Computed values

| Compound | Symmetry | Case | Theory | Remark | Result |
|---|---|---|---|---|---|
| Ni₂Ru₅ | R-3m, #166 | (11-20) facet, 6.6 Å slab | r²SCAN | - | near-Fermi-level density of states (DOS, window half-width ≈ 0.2 eV) 1.366 states/eV per atom |
| CuAu₂Ta | P4mm, #99 | - | GGA-PBEsol | - | near-Fermi-level density of states (DOS, window half-width ≈ 0.2 eV) 0.609 states/eV per atom; average electron speed at the Fermi level 4.792 10⁵ m/s; G_VRH 47.62 GPa; VRH Young's modulus 131.7 GPa; stiffness matrix element C11 248.4 GPa; stiffness matrix element C12 150.3 GPa |
| TaRh | Pmma | (100) surface, 13.6 Å film | r2SCAN+rVV10 | - | near-Fermi-level density of states (DOS, window half-width ≈ 0.2 eV) 0.622 states/eV per atom |
| RuCrNb₂N₂ | P4mm, #99 | (110) facet, 6.4 Å slab | r²SCAN | - | near-Fermi-level density of states (DOS, window half-width ≈ 0.2 eV) 0.673 states/eV per atom |
| MoCoNi2Si5 | I-4m2 | - | r²SCAN | - | near-Fermi-level density of states (DOS, window half-width ≈ 0.2 eV) 0.369 states/eV per atom |
| SnCuBa | C2/m, #12 | (010) facet, 8.7 Å slab | HSE06 | - | near-Fermi-level density of states (DOS, window half-width ≈ 0.2 eV) 0.312 states/eV per atom |
| PdRhIr | P-3m1, #164 | (10-10) facet, 7.0 Å slab | LDA | - | near-Fermi-level density of states (DOS, window half-width ≈ 0.2 eV) 1.505 states/eV per atom |
| Pt₂Co | I4₁/amd, #141 | (001) facet, 5.7 Å slab | PBEsol+SOC | - | near-Fermi-level density of states (DOS, window half-width ≈ 0.2 eV) 1.749 states/eV per atom; largest atomic spin magnetic moment 2.067 μ_B; max. abs. orbital moment on a single atom 0.145 μ_B |
| Ni₂CoW | I4/mmm, #139 | (100) facet, 7.0 Å slab | GGA-PBEsol | - | near-Fermi-level density of states (DOS, window half-width ≈ 0.2 eV) 1.169 states/eV per atom |
| Co₃RhMn₄ | I4/mmm, #139 | (100) facet, 8.1 Å slab | HSE06 | - | near-Fermi-level density of states (DOS, window half-width ≈ 0.2 eV) 0.347 states/eV per atom; near-EF spin polarization -36.26 %; largest atomic spin magnetic moment 4.034 μ_B |
| Sn₂YMg | I4/mmm, #139 | (100) facet, 9.0 Å slab | GGA-PBEsol | doubtful | near-Fermi-level density of states (DOS, window half-width ≈ 0.2 eV) 0.683 states/eV per atom |
| InIrO₄ | P2₁/c, #14 | (001) facet, 7.8 Å slab | r²SCAN | - | near-Fermi-level density of states (DOS, window half-width ≈ 0.2 eV) 0.377 states/eV per atom |
| Ta5Mo4 | I4/mmm | (100) surface, 4.8 Å film | GGA-PBEsol | - | near-Fermi-level density of states (DOS, window half-width ≈ 0.2 eV) 1.495 states/eV per atom |
| In₅N₂PAs₂ | R3m, #160 | - | r²SCAN | - | near-Fermi-level density of states (DOS, window half-width ≈ 0.2 eV) 0.077 states/eV per atom |
| AlCuPtMn | F-43m, #216 | (110) facet, 10.6 Å slab | HSE06 | - | near-Fermi-level density of states (DOS, window half-width ≈ 0.2 eV) 0.326 states/eV per atom; near-EF spin polarization -11.75 %; largest atomic spin magnetic moment 4.422 μ_B |
| NbMo₂TiC₄ | C2/m, #12 | (010) facet, 4.6 Å slab | r²SCAN | - | near-Fermi-level density of states (DOS, window half-width ≈ 0.2 eV) 0.459 states/eV per atom |